Simulation summary

Calculations on the (010) surface of ZrTiPt2Si2 (Pmc21) (22.3 Å film) with LDA (VWN) yield a density of states N(E) averaged over approximately E_F ± 0.2 eV of 0.481 states/eV per atom.

Calculations on the Hf2TaC2N(11-20) surface (No. 156) (film thickness 6.4 Å) with r2SCAN yield a density of states N(E) averaged over approximately E_F ± 0.2 eV of 0.407 states/eV per atom.

Calculations on BaCuSn (C2/m) with LDA yield a density of states N(E) averaged over approximately E_F ± 0.2 eV of 0.597 states/eV per atom.

Calculations on the MnPt2Sn4(10-11) surface (No. 166) (film thickness 11.1 Å) with LDA yield a density of states N(E) averaged over approximately E_F ± 0.2 eV of 0.488 states/eV per atom and a highest spin magnetic moment among all atomic sites of 3.918 μB.

With PBEsol, we obtain for the ScZrIrAg(110) surface (No. 216) (film thickness 7.0 Å) a density of states N(E) averaged over approximately E_F ± 0.2 eV of 0.747 states/eV per atom.

Calculations on the NbRhPtCu(100) surface (No. 119) (film thickness 7.8 Å) with r2SCAN yield a density of states N(E) averaged over approximately E_F ± 0.2 eV of 0.986 states/eV per atom.

Calculations on the (110) surface of MnP-type IrSi (Pnma) (8.4 Å film) with r2SCAN yield a density of states N(E) averaged over approximately E_F ± 0.2 eV of 0.438 states/eV per atom.

Calculations on Nb4W3Mo2 (No. 164) with r2SCAN yield a density of states N(E) averaged over approximately E_F ± 0.2 eV of 0.508 states/eV per atom.

With HISS, we obtain for the Mg5Y(101) surface (No. 123) (film thickness 16.7 Å) (remark: doubtful) a density of states N(E) averaged over approximately E_F ± 0.2 eV of 0.514 states/eV per atom.

Calculations on Ni2AgCuIn2 (No. 156) with PBEsol yield a density of states N(E) averaged over approximately E_F ± 0.2 eV of 0.479 states/eV per atom, a G_VRH of 23.08 GPa, a Young's modulus (Voigt–Reuss–Hill average) of 65.45 GPa, a C11 of 206.1 GPa, a C12 of 109.2 GPa and a C13 of 92.88 GPa.

Calculations on the MgCu2In(110) surface (No. 225) (film thickness 6.6 Å) with r2SCAN (remark: doubtful) yield a density of states N(E) averaged over approximately E_F ± 0.2 eV of 0.398 states/eV per atom.

Calculations on the PdAuAg4(010) surface (No. 12) (film thickness 6.1 Å) with HSE06 (remark: doubtful) yield a density of states N(E) averaged over approximately E_F ± 0.2 eV of 0.246 states/eV per atom.

Calculations on the Zr3C2O(010) surface (No. 12) (film thickness 9.8 Å) with HSE06 yield a density of states N(E) averaged over approximately E_F ± 0.2 eV of 0.295 states/eV per atom.

Calculations on the Mg2Sc2Ir4B(101) surface (No. 139) (film thickness 4.7 Å) with GAM yield a density of states N(E) averaged over approximately E_F ± 0.2 eV of 0.560 states/eV per atom.

With HSE06, we obtain for the La3Pd(100) surface (No. 62) (film thickness 10.8 Å) a density of states N(E) averaged over approximately E_F ± 0.2 eV of 1.006 states/eV per atom.

Calculations on the (11-20) surface of Pt2NiCuAl6 (P3m1) (6.2 Å film) with LDA yield a density of states N(E) averaged over approximately E_F ± 0.2 eV of 0.405 states/eV per atom.